DFT results

crystal; space group; system; method; remark; Ea,eff(V_Li, 300 °C), formation plus migration [eV]
Al3Li; Pm-3m, #221; 0.2 at.% excess Li; r2SCAN + dilute-defect thermodynamics; "this method missed its lab check on diffusion in compounds; a lower path may exist"; 2.05